DFT results

Within r2SCAN, tetragonal Sn4Co (I41/acd) is found to have an electrons per atom (filled shells, Co 3d) of 8.1, a band centre from the Fermi level (filled shells, Co 3d) of -1.59 eV, an electrons per atom (filled shells, Sn 5s) of 1.5, a band centre from the Fermi level (filled shells, Sn 5s) of -7.14 eV, an electrons per atom (filled shells, Sn 5p) of 2.5 and a band centre from the Fermi level (filled shells, Sn 5p) of -3.50 eV.

tetragonal Ga2YBa (P4/mmm) was studied in r2SCAN, where its electrons per atom (filled shells, Ba 5p) equals 5.9, its band centre from the Fermi level (filled shells, Ba 5p) equals -14.14 eV, its electrons per atom (filled shells, Y 4d) equals 2.1, its band centre from the Fermi level (filled shells, Y 4d) equals -2.21 eV, its electrons per atom (filled shells, Ga 4s) equals 1.4 and its band centre from the Fermi level (filled shells, Ga 4s) equals -5.93 eV.

Within r2SCAN, PrNHCl (P63mc) is found to have an electrons per atom (filled shells, Pr 5d) of 1.4, a band centre from the valence band top (filled shells, Pr 5d) of -1.91 eV, an electrons per atom (filled shells, N 2p) of 4.2, a band centre from the valence band top (filled shells, N 2p) of -1.30 eV, an electrons per atom (filled shells, H 1s) of 0.3 and a band centre from the valence band top (filled shells, H 1s) of -3.77 eV.

orthorhombic CuFrO2 (Cmcm) was studied in r2SCAN, where its electrons per atom (filled shells, Cu 3d) equals 9.0, its band centre from the valence band top (filled shells, Cu 3d) equals -3.14 eV, its electrons per atom (filled shells, O 2p) equals 5.1 and its band centre from the valence band top (filled shells, O 2p) equals -2.53 eV.

Within r2SCAN+rVV10, triclinic C20H40CuN6O8 (P-1) is found to have an electrons per atom (filled shells, C 2p) of 2.7, a band centre from the valence band top (filled shells, C 2p) of -5.89 eV, an electrons per atom (filled shells, O 2p) of 4.9 and a band centre from the valence band top (filled shells, O 2p) of -4.20 eV.

Within r2SCAN, orthorhombic NbInO4 (Cmmm) is found to have an electrons per atom (filled shells, O 2p) of 4.9 and a band centre from the valence band top (filled shells, O 2p) of -2.38 eV.

PbIn2SnCl6 (R3) was studied in r2SCAN+rVV10, where its electrons per atom (filled shells, Pb 6s) equals 1.9, its band centre from the valence band top (filled shells, Pb 6s) equals -6.77 eV, its electrons per atom (filled shells, Pb 6p) equals 1.3, its electrons per atom (filled shells, In 5s) equals 1.9, its band centre from the valence band top (filled shells, In 5s) equals -1.93 eV and its electrons per atom (filled shells, In 5p) equals 0.8.

Within r2SCAN, tetragonal InY2Ge2 (P4/mbm) is found to have an electrons per atom (filled shells, Y 4d) of 2.1, a band centre from the Fermi level (filled shells, Y 4d) of -2.59 eV, an electrons per atom (filled shells, In 5s) of 1.2, a band centre from the Fermi level (filled shells, In 5s) of -5.74 eV, an electrons per atom (filled shells, In 5p) of 2.0 and a band centre from the Fermi level (filled shells, In 5p) of -3.39 eV.

Within r2SCAN, orthorhombic IrY4Ge3 (Pmm2) is found to have an electrons per atom (filled shells, Ge 4p) of 3.0 and a band centre from the Fermi level (filled shells, Ge 4p) of -2.80 eV.

Within r2SCAN, monoclinic GdSrLiS3 (C2/m) is found to have an electrons per atom (filled shells, Gd 5d) of 1.8, an electrons per atom (filled shells, Gd 4f) of 7.1, a band centre from the valence band top (filled shells, Gd 4f) of -4.01 eV, an electrons per atom (filled shells, S 3p) of 5.1 and a band centre from the valence band top (filled shells, S 3p) of -1.63 eV.

cubic ZnRhFeTa (F-43m) was studied in r2SCAN, where its electrons per atom (filled shells, Ta 5d) equals 4.1, its band centre from the Fermi level (filled shells, Ta 5d) equals -2.83 eV, its electrons per atom (filled shells, Fe 3d) equals 6.9, its band centre from the Fermi level (filled shells, Fe 3d) equals -1.87 eV, its electrons per atom (filled shells, Rh 4d) equals 8.3 and its band centre from the Fermi level (filled shells, Rh 4d) equals -3.31 eV.

MoNF3 (P-1) was studied in r2SCAN+rVV10, where its electrons per atom (filled shells, Mo 4d) equals 3.4, its band centre from the valence band top (filled shells, Mo 4d) equals -3.83 eV, its electrons per atom (filled shells, N 2p) equals 3.6, its band centre from the valence band top (filled shells, N 2p) equals -1.83 eV, its electrons per atom (filled shells, F 2p) equals 5.4 and its band centre from the valence band top (filled shells, F 2p) equals -3.41 eV.

Within r2SCAN+rVV10, monoclinic C9H4CoN2O4 (P21/c) is found to have an electrons per atom (filled shells, N 2p) of 3.5, a band centre from the valence band top (filled shells, N 2p) of -5.84 eV, an electrons per atom (filled shells, H 1s) of 0.6 and a band centre from the valence band top (filled shells, H 1s) of -7.24 eV.

Within r2SCAN+rVV10, monoclinic In2Te3 (C2/m) is found to have an electrons per atom (filled shells, In 5s) of 1.2, a band centre from the valence band top (filled shells, In 5s) of -5.68 eV, an electrons per atom (filled shells, In 5p) of 1.7, an electrons per atom (filled shells, Te 5s) of 1.8, a band centre from the valence band top (filled shells, Te 5s) of -10.68 eV and an electrons per atom (filled shells, Te 5p) of 4.3.

Within r2SCAN, monoclinic BiGaPt2 (P21/m) is found to have an electrons per atom (filled shells, Bi 6s) of 1.8, a band centre from the Fermi level (filled shells, Bi 6s) of -11.07 eV, an electrons per atom (filled shells, Bi 6p) of 3.0 and a band centre from the Fermi level (filled shells, Bi 6p) of -3.78 eV.

Cu5Sn (C2/m) was studied in r2SCAN, where its electrons per atom (filled shells, Cu 3d) equals 9.8, its band centre from the Fermi level (filled shells, Cu 3d) equals -3.23 eV, its electrons per atom (filled shells, Sn 5s) equals 1.5, its band centre from the Fermi level (filled shells, Sn 5s) equals -8.27 eV, its electrons per atom (filled shells, Sn 5p) equals 3.4 and its band centre from the Fermi level (filled shells, Sn 5p) equals -4.22 eV.